* C adlayer on the W(110) surface, 1.14 nm² cell: rev-vdW-DF2 (remark: the surface itself rearranges; lies above a mixture of thinner and denser layers in rev-vdW-DF2) mean reaction energy per adsorbate for forming the adlayer from CH4(g) and H2(g), at 8.8 nm⁻² 0.96 eV, mean reaction energy per adsorbate for forming the adlayer from CH4(g) and H2(g), at 9.7 nm⁻² 0.98 eV
* C54 TiSi2 105° (3 -1 -4)/(-1 -5 4) asymmetric GB, with a the shortest axis and c the longest: LAK + Landauer transport (remark: the same calculation in r2SCAN missed its lab check on pure metals' clean boundaries) specific resistance 2.39 fΩ m², mean electron reflection probability for incidence from the (3 -1 -4) grain 60.4 %, mean electron reflection probability for incidence from the (-1 -5 4) grain 59.7 %, Landauer conductance per unit cross-sectional area 0.2517 ×10¹⁵ S/m²
* aqueous-phase Ge–Si bond scission in the SiGe cluster model Ge(SiH3)(OH)2-SiH3 by HO2⁻ without O–O cleavage in the anion, 3 further explicit waters, etchant at 1 mol/L, an alternative to the lowest path found, associative path: LC-ωPBE-D3(BJ)/SMD//B3LYP-D4 (remark: this method missed its lab check; rough, as a constrained structure stands in for a saddle; ωB97M-V's barriers for Ge and SiGe are far above those from measured etch rates) largest free energy barrier at 25 °C measured from the reactants or any preceding minimum 103.7 kJ mol⁻¹
* amorphous Ga2O3, Ga atom (neighbours O at 1.94, 1.95, 1.95 and 2.05 Å; H at 1.62 Å; nearest metal Ga at 2.93 Å; 1.62 Å from the defect) at an O vacancy holding one H (charge -1; as H on metal; the missing O was bonded to 3 Ga; nearest metals Ga at 1.6 Å, Ga at 1.9 Å, Ga at 2.4 Å, Ga at 3.2 Å and Ga at 3.5 Å): LAK on r²SCAN geometries (remark: such values missed their lab check; a learned potential made the glass; metals trap two of the electrons, and in HSE06 such forms are almost never as stable as charge +1) C_Q(⁷¹Ga) 16.8 MHz, η (EFG) 0.60
* reaction CO* → C* + O* on Si-terminated tetragonal WSi2(112): rev-vdW-DF2 (remark: not checked against measurements; the surface itself rearranges) ΔE_rxn (species adsorbed separately) -0.71 eV
* surface reaction CHCHCHCHCCH_ads → CHCCHCHCCH_ads + H_ads on single-crystal Mo(111): harmonic transition-state theory on optB88-vdW//rev-vdW-DF2 (remark: the same calculation in rev-vdW-DF2 missed its lab check on barriers) 200 °C forward rate constant, log10(k/s⁻¹) 10.9, 300 °C forward rate constant, log10(k/s⁻¹) 11.2, 400 °C forward rate constant, log10(k/s⁻¹) 11.5, 300 °C reverse rate constant per site at unit coverages, log10(k/s⁻¹) 2.0
* gaseous BBr2I, name: dibromoiodoborane: ωB97X-D3(BJ) ZPE 0.158 eV
* monoclinic HfO2 (P21/c), oxygen interstitial, charge +1, spin 1/2, about C1 symmetry, nucleus: O with 3 Hf at 2.07 to 2.13 Å and 1 O at 2.20 Å, 2.2 Å from the atom with the most spin: DD-PBE0 on HSE06 geometries isotropic part of the ¹⁷O hyperfine tensor -32.8 MHz, oxygen-17 anisotropic hyperfine constant b, defined by A∥ = a + 2b -34.2 MHz, ¹⁷O quadrupole coupling constant -2.21 MHz, atomic spin population (Voronoi partitioning) 0.202 electrons
* amorphous InGaZnO4, O atom (neighbours Ga at 1.83 Å (which has 4 O), Zn at 1.95 Å (4 O), In at 2.06 Å (5 O); 2.53 Å from the defect) at an O vacancy (charge 0; the missing O was bonded to 1 In and 2 Zn; nearest metals Zn at 1.9 Å, In at 1.9 Å, Zn at 2.3 Å, Ga at 2.8 Å and Ga at 3.0 Å): LAK on r²SCAN geometries (remark: such values missed their lab check; a learned potential made the glass) C_Q(¹⁷O) 5.28 MHz, η (EFG) 0.39
* first transition state in the aqueous cleavage of the Si-O bond of Si(OSiH3)2(OH)-OSiH3 (a cluster model of SiO2) by HF2⁻ with NH4⁺, 3 further explicit waters, etchant at 1 mol/L, its parts already together, associative path; at this point: Si-F forms: B3LYP-D4/C-PCM Si–O(leaving group) distance 1.690 angstrom, imaginary frequency magnitude 141 cm⁻¹, Si-F distance (forming bond) 2.245 angstrom, attack angle relative to the bond to the leaving group 179 deg
* Si, platinum at a substitutional site, in its lowest form at each charge: DD-r²SCAN (remark: the spin is unsure) algebraically smallest eigenvalue of P_ij, the elastic dipole tensor, in the -1 charge state with E_F at the valence-band edge (positive if the crystal expands) -8.1 eV, second-largest principal value of the elastic dipole tensor P_ij at q = -1 with the Fermi level at the valence band edge (positive sign for expansion) -2.0 eV, maximum principal elastic dipole, charge -1, E_F − E_VBM = 0 (positive for expansion) 6.8 eV
* shorted SrMoO3(001)/PbTiO3(001)/SrMoO3(001) MFM stack (tetragonal P4mm ferroelectric, MoO2 electrode termination), 17 cation planes thick, ending in PbO, cubic perovskite SrMoO3 strained to fit the film, abrupt single-domain model, planes counted from the interface that the polarization points away from: r²SCAN+rVV10 (remark: not checked against measurements) average cation charge from Bader analysis in cation layer 7 1.43 e, average cation charge from Bader analysis in cation layer 8 2.30 e, average cation charge from Bader analysis in cation layer 9 1.43 e, average cation charge from Bader analysis in cation layer 10 2.29 e, average cation charge from Bader analysis in cation layer 11 1.43 e, average cation charge from Bader analysis in cation layer 12 2.28 e
* Pbca-ZrO2 (antipolar orthorhombic polymorph), clamped to the polar phase's (111) plane at +1% biaxial strain, in its own lowest orientation: HSE06 on r²SCAN+rVV10 geometries (remark: not checked against measurements) E_HOMO − E_HOMO(polar Pca2_1 film), anion-aligned -0.10 eV, ΔE_CBM vs polar Pca21 film (anion alignment) -0.21 eV
* low-cristobalite SiO2 (101) facet terminated by single silanols at 4.9/nm², N atom (in C3H10HfNO2; bonded to 2 C and Hf) of the adsorbed product of the step O-Hf(NEtMe)2(OH)* + H2O → O-Hf(NEtMe)(OH)2* + HNEtMe (earlier: Hf(NEtMe)4 binds at O-H and loses NEtMe as HNEtMe, then H2O replaces the grafted group's NEtMe with OH, releasing HNEtMe), coverage 0.61 per nm²: r²SCAN ΔSCF on r²SCAN+rVV10 geometries (remark: not checked against measurements; the product may have lower forms) N 1s BE shift with respect to N attached to 2 C and one Hf in gas-phase tetrakis(ethylmethylamino)hafnium 0.65 eV, initial-state N 1s binding energy shift with respect to N bound to 2 C and Hf in gaseous TEMAH 0.95 eV, ΔBE_final-state(N 1s) relative to N bonded to 2 C and Hf in TEMAHf(g) -0.30 eV
* wurtzite ZnO with S on 2.08% of the anion sites, stress-free, Zn48O47S cell: r²SCAN+rVV10 mean net Bader charge of Zn 1.28 e, mean net Bader charge of O -1.29 e, mean net Bader charge of S -1.00 e
* a free-standing (110) film of 4 cation layers cut from rutile (P42/mnm) TiO2, 2×1 cell, with 2 × (O replaced by NH) on each face per 38 Å² cell: r²SCAN+rVV10 (remark: not checked against measurements; sensitive to the arrangement of H) vacuum-level difference ΔE_vac between the two sides (absolute value) 0.00 eV, ionisation energy minus that of the adsorbate-free film (taken from the bulk valence band edge, mean of both sides) -1.63 eV
* aqueous conversion of [Ti(C2H3O3)(OH)3(H2O)] (distorted octahedral, singlet, ligand bound by 1 alcohol OH and 1 carboxyl O, protonated at coordinated alcohol O) to [Ti(C2H2O3)(OH)2(H2O)] (trigonal bipyramidal, singlet, ligand bound by 1 alcohol O and 1 carboxyl O), balanced by liquid water; ligand, in any protonation state: glycolate: LC-ωPBE-D3(BJ)/SMD//B3LYP-D4 with no outer waters (remark: not checked against measurements) standard ΔG at 25 °C 0.0 kJ mol⁻¹
* RuO4 adsorbed on a β-Si3N4(0001) surface terminated with 6.0 NH2 nm⁻² and 6.0 NH nm⁻², coverage 0.67 per nm², intact: rev-vdW-DF2//r²SCAN+rVV10 (remark: not checked against measurements; the gap nearly closes, so it's sensitive to the cell and method) binding energy to the surface (negative if bound) -0.56 eV
* clean (10-10)-oriented AlN surface, N atom (in C4H13N2Si; bonded to 2 C and Si, and to Al of the surface) of reacted SiH(NMe2)3 (split into C4H13N2Si (on Al and N) and C2H6N (on Al)), coverage 1.08 per nm²: r²SCAN+rVV10 (remark: other products may be lower) min. N-C bond distance 1.48 angstrom, N-C bond length (max) 1.49 angstrom, r(N-Si) 1.93 angstrom, interatomic distance of the N-Al bond (adsorbate to substrate) 1.99 angstrom, vertical position with respect to the top non-H surface atom prior to adsorption 1.8 angstrom
* gas-phase dissociation BCl3(OMe2)⁺ → BCl3⁺ + Me2O: ωB97M-V//ωB97X-D3(BJ) (remark: not checked against measurements) energy change on dissociation at 0 K 2.12 eV
* Ca5Hg3 (I4/mcm), r2SCAN structure: r²SCAN + spin-orbit coupling specific Sharvin conductance, (001) plane 0.232 ×10¹⁵ S/m², specific Sharvin conductance, (100) plane 0.216 ×10¹⁵ S/m², specific Sharvin conductance, (110) plane 0.229 ×10¹⁵ S/m², specific Sharvin conductance, (101) plane 0.235 ×10¹⁵ S/m², specific Sharvin conductance, (111) plane 0.238 ×10¹⁵ S/m²
* β-SiC, carbon-site beryllium: DD-RSH-CAM acceptor ionization energy (0/-1) 1.85 eV, transition level ε(0/-1) measured down from the CBM 0.59 eV; vs experiment: SiC (phase not stated): defect level above the valence band 0.42 eV (8e+16 carriers per cm³, for Be, 100 to 400 K, acceptor, electrical measurements), defect level above the valence band 0.6 eV (3e+17 carriers per cm³, for Be, 100 to 400 K, acceptor, electrical measurements)
* reaction Rh(cyclo[CH2CHCHCHCHCH])(EtCp)* → Rh(EtCp)* + cyclo[CH2CHCHCHCHCH]* on Rh(211): rev-vdW-DF2 Rh–C distance in the transition state, breaking bond 3.18 angstrom, TS imaginary mode frequency with a frozen slab (absolute value) 92 cm⁻¹, Q_ads^TS (Bader, net) -0.19 e, ΔZPE‡ (forward) -0.01 eV
* TaB2 (P6/mmm), Cu migration by the vacancy mechanism, on Ta's site, paired with a vacancy of Ta: optB86b-vdW on r²SCAN geometries (remark: not checked against measurements; activation energies built on it missed their lab check) E_m in the (001) plane 5.17 eV, upper bound on the barrier to 3D long-range migration, E_m 7.97 eV, highest saddle-point energy for solute jumps, relative to the most stable solute–vacancy pair 5.17 eV